Simulation summary

| Compound | System | Functional | Shortest nonbonded F···W distance between adsorbate F and surface W [angstrom] | Largest change in carbon-fluorine bond length on adsorption [angstrom] |
|---|---|---|---|---|
| CF4 adsorbed on W(110), with half a layer of O in threefold hollows (2×1) | coverage 0.88 per nm², intact | r2SCAN+rVV10 | 3.43 | 0.006 |